Calculated properties

Crystal & Space group & Case & Theory & Remark & ²⁷Al C_Q [MHz] & Voronoi spin population of the atom [electrons] \\
\hline
alpha-Al2O3 & R-3c & Sb on Al's site, charge +1, spin 1/2, about C3 symmetry, nucleus: Al with 6 O at 1.83 to 2.00 Å, 3.47 Å from the atom with the most spin, mean of 3 alike & r2SCAN on HSE06 geometries & this charge is never the stable one & -3.24 & 0.000 \\
2H-aluminium nitride & - & C_N defect, charge 0, spin 1/2, about Cs symmetry, nucleus: Al with 3 N at 1.87 to 1.92 Å and 1 C at 1.95 Å, 1.95 Å from the atom with the most spin, mean of 2 alike & PBEsol on HSE06 geometries & - & 4.36 & 0.020 \\